## CNbSnTa (P-3m1)
OFR2 results
remark: doubtful: it includes the strain energy of another functional's geometry
formation energy: -0.46 eV/atom

## SnSi9 (Imm2)
r2SCAN results
formation energy: 0.05 eV/atom

## GaInNa2Se4 (I-42m)
PBEsol results
formation energy: -0.76 eV/atom

## LiZr3 (Pmmn)
SevenNet-l3i5 (machine-learned potential) results
formation energy: 0.13 eV/atom